Formula & System & Functional & Mo-C distance (bond that the reaction breaks) [Å] & Mo-C Mayer bond order (bond that the reaction breaks) & Si-H distance (bond that the reaction breaks) [Å] & Si-H Mayer bond order (bond that the reaction breaks) & Mo-H distance (bond that the reaction forms) [Å] & Mo-H Mayer bond order (bond that the reaction forms) \\
\hline
product complex of the gas-phase reaction Mo(MeCp)(CO)2(NO) + SiH(OSiH3)3 → MoH(CO)2(NO) + Si(OSiH3)3(cyclo[C(CH3)CHCHCHCH]) & singlet; second reactant: a molecular model of a hydride; surface modeled: silica & ωB97X-D3(BJ) & 2.25 & 2.04 & 2.42 & 0.00 & 1.73 & 0.70 \\